Q: What does HSE06 give for rhombohedral Nb4InTe4Se4 [R3m, #160]?
A: The sizes of the largest moments within atomic spheres (Nb) is 0.46 μB.